a-SiO2 surface, OH coverage 4.1 nm⁻², reaction O-Si(nPr)(OMe)2* + H2O → O-Si(nPr)(OH)(OMe)* + MeOH (co-reactant's ligand exchange; following O-H* + Si(nPr)(OMe)3 → O-Si(nPr)(OMe)2* + MeOH; the grafted Si is bonded to one O of the surface), 1.45 nm² cell; transition-state theory on ωB97M-V//r2SCAN+rVV10 with a CCSD(T) cluster correction (remark: r2SCAN+rVV10 missed its lab check on barriers; one patch of a glass that a learned potential made); log10 of the rate coefficient in s⁻¹ for crossing the barrier out of the adsorbed state at 300 °C: 2.5; log10 of the rate coefficient in s⁻¹ for crossing the barrier out of the adsorbed state at 400 °C: 3.8
H-covered Si(110), reaction H* + H* → H2(g) (recombinative desorption) at two bonded surface atoms (Si-H and Ge-H), 1.25 nm² cell; transition-state theory on RPBE//r2SCAN+rVV10 (remark: r2SCAN+rVV10 missed its lab check on barriers; a higher saddle may lie on the way; other bonds change too; the surface rearranged as it relaxed); decadic logarithm of the kinetic constant for passing over the barrier, k in s⁻¹, at 400 °C: -2.6; decadic logarithm of the kinetic constant for passing over the barrier, k in s⁻¹, at 600 °C: 1.2; decadic logarithm of the kinetic constant for passing over the barrier, k in s⁻¹, at 800 °C: 3.5; decadic logarithm of the kinetic constant for passing over the barrier, k in s⁻¹, at 1000 °C: 5.1
Si(100)-2×1 slab with one OH on every dimer atom on one side of the row and one H on every dimer atom on the other, reaction O-H* + SiCl4 → O-SiCl3* + HCl (first ligand exchange), 1.18 nm² cell; transition-state theory on HSE06-D3(BJ)//r2SCAN+rVV10 with a ωB97M-V cluster correction (remark: r2SCAN+rVV10 missed its lab check on barriers); common logarithm of the rate coefficient in s⁻¹ for reaction from the adsorbed state at T = 300 °C: 6.7; common logarithm of the rate coefficient in s⁻¹ for reaction from the adsorbed state at T = 400 °C: 7.4
β-Si3N4(0001) surface with 6.0 NH2 groups and 6.0 NH groups per nm², etch step (*N)2SiF2 + HF(g) + MeOH(g) → (*N)SiF3 + *NH + CH3OH(g) (HF breaking the Si-N back bond, with MeOH as the proton's relay; once the site has reacted with 1 HF; the site also has a dative bond to *NH2), 1.50 nm² cell; transition-state theory on rev-vdW-DF2//r2SCAN+rVV10 (remark: r2SCAN+rVV10 missed its lab check on barriers; a lower adsorbed state, with the proton already passed, may exist; a lower path may exist); common logarithm of the rate coefficient in s⁻¹ for crossing the barrier from the adsorbed state at 25 °C: -7.9; common logarithm of the rate coefficient in s⁻¹ for crossing the barrier from the adsorbed state at 250 °C: 0.4; common logarithm of the rate coefficient in s⁻¹ for crossing the barrier from the adsorbed state at 600 °C: 4.9
otherwise H-covered Si(001)-2×1, with one P atom in the nearest like top site that isn't bonded to the site, reaction Cl* + H* → HCl(g) (recombinative desorption) at neighbouring atoms of two dimers in one row (Si-Cl and Si-H), no H on P, 2.36 nm² cell; transition-state theory on rev-vdW-DF2//r2SCAN+rVV10 (remark: r2SCAN+rVV10 missed its lab check on barriers; a lower path may exist; the products lie above the transition state); decadic logarithm of the kinetic constant for passing over the barrier, k in s⁻¹, at 400 °C: -6.2; decadic logarithm of the kinetic constant for passing over the barrier, k in s⁻¹, at 600 °C: -1.6; decadic logarithm of the kinetic constant for passing over the barrier, k in s⁻¹, at 800 °C: 1.3; decadic logarithm of the kinetic constant for passing over the barrier, k in s⁻¹, at 1000 °C: 3.3
GaN(10-10) passivated with NH2 on Ga and H on N, one on each top-layer atom, reaction N-H* + MoO2Cl2 → N-MoO2Cl* + HCl (first ligand exchange), 0.99 nm² cell; transition-state theory on ωB97M-V//r2SCAN+rVV10 (remark: r2SCAN+rVV10 missed its lab check on barriers; a higher saddle may lie on the way; the products lie above the transition state); log10 of the rate coefficient in s⁻¹ for crossing the barrier out of the adsorbed state at 100 °C: 1.0; log10 of the rate coefficient in s⁻¹ for crossing the barrier out of the adsorbed state at 200 °C: 3.4; log10 of the rate coefficient in s⁻¹ for crossing the barrier out of the adsorbed state at 300 °C: 4.9; log10 of the rate coefficient in s⁻¹ for crossing the barrier out of the adsorbed state at 400 °C: 6.0
otherwise H-terminated GaN(0001) with one Si atom substituted at the nearest equivalent top-layer site not bonded to the reaction site, reaction NH2* + H* → NH3(g) (recombinative desorption) at two neighbouring top atoms (Ga-NH2 and Ga-H), H on three top atoms in four, 1.05 nm² cell; transition-state theory on rev-vdW-DF2//r2SCAN+rVV10 (remark: r2SCAN+rVV10 missed its lab check on barriers; a higher saddle may lie on the way; the products lie above the transition state; the surface rearranged as it relaxed); decadic logarithm of the kinetic constant for passing over the barrier, k in s⁻¹, at 700 °C: 5.9; decadic logarithm of the kinetic constant for passing over the barrier, k in s⁻¹, at 900 °C: 7.3; decadic logarithm of the kinetic constant for passing over the barrier, k in s⁻¹, at 1100 °C: 8.3
Si(001)-(2×1):H with a single C atom directly beneath the reaction site, reaction Ge2H6(g) + H* → GeH3* + GeH4(g) (exchange with a surface group; the molecule's Ge atom gives one of its own H atoms to the leaving group, and takes the surface's) at a surface Si atom, 2.36 nm² cell; transition-state theory on HSE06-D3(BJ)//r2SCAN+rVV10 (remark: not checked against measurements); log10 of the rate coefficient in s⁻¹ for crossing the barrier out of the adsorbed state at 800 °C: 6.2; log10 of the rate coefficient in s⁻¹ for crossing the barrier out of the adsorbed state at 1000 °C: 7.4
hydroxylated α-Al2O3(0001), with 15.3 bridging OH per nm², reaction O-H* + SiH2(NHtBu)2 → O-SiH2(NHtBu)* + tBuNH2 (first ligand exchange), 1.37 nm² cell; transition-state theory on r2SCAN+rVV10 (remark: this method missed its lab check on barriers; a higher saddle may lie on the way); log10 of the rate coefficient in s⁻¹ for crossing the barrier out of the adsorbed state at 100 °C: -0.1; log10 of the rate coefficient in s⁻¹ for crossing the barrier out of the adsorbed state at 200 °C: 2.5; log10 of the rate coefficient in s⁻¹ for crossing the barrier out of the adsorbed state at 300 °C: 4.2; log10 of the rate coefficient in s⁻¹ for crossing the barrier out of the adsorbed state at 400 °C: 5.4
amorphous HfO2 with 6.7 F per nm², ligand transfer F* + AlH(CH3)2 → H* + AlF(CH3)2, which hands H to a top Hf atom (originally bonded to 5 F and 1 O), 1.19 nm² cell; transition-state theory on ωB97M-V//r2SCAN+rVV10 (remark: r2SCAN+rVV10 missed its lab check on barriers; a higher saddle may lie on the way; a lower path may exist; one patch of a glass that a learned potential made; the barrier may be largely the molecule's release from another site; the products lie above the transition state; the surface is metastable, as it has a lower form); log10 of the unimolecular rate constant in s⁻¹ at 150 °C, adsorbed state to transition state: -1.1; log10 of the unimolecular rate constant in s⁻¹ at 250 °C, adsorbed state to transition state: 1.4; log10 of the unimolecular rate constant in s⁻¹ at 350 °C, adsorbed state to transition state: 3.1
Ge(110) with H termination away from the reaction site, reaction Br* + H* → HBr(g) (recombinative desorption) at two bonded surface atoms (Ge-Br and Ge-H), 1.36 nm² cell; transition-state theory on rev-vdW-DF2//r2SCAN+rVV10 (remark: r2SCAN+rVV10 missed its lab check on barriers; the products lie above the transition state); decadic logarithm of the kinetic constant for passing over the barrier, k in s⁻¹, at 300 °C: -1.2; decadic logarithm of the kinetic constant for passing over the barrier, k in s⁻¹, at 400 °C: 1.0; decadic logarithm of the kinetic constant for passing over the barrier, k in s⁻¹, at 500 °C: 2.6
bare W(110), reaction OMe* + H* → MeOH (ligand's removal by adsorbed hydrogen; following MeOH → OMe* + H*), 1.13 nm² cell; transition-state theory on r2SCAN+rVV10 (remark: not checked against measurements; the products lie above the transition state); decadic logarithm of the kinetic constant for passing over the barrier, k in s⁻¹, at 100 °C: -12.5; decadic logarithm of the kinetic constant for passing over the barrier, k in s⁻¹, at 200 °C: -7.0; decadic logarithm of the kinetic constant for passing over the barrier, k in s⁻¹, at 300 °C: -3.4; decadic logarithm of the kinetic constant for passing over the barrier, k in s⁻¹, at 400 °C: -0.9